First-principles data

With diffusion Monte Carlo on cohesion (with LDA's fixed nodes, against r2SCAN), we obtain for caesium selenide (Cs₂Se) (Fm3̄m) a DMC correction to E_coh of 0.15 eV/atom.
With r²SCAN, we obtain for a (110)-oriented surface of Ga₃Mn₄Ge (P4/mmm) a γ_surf of 1.11 J/m2.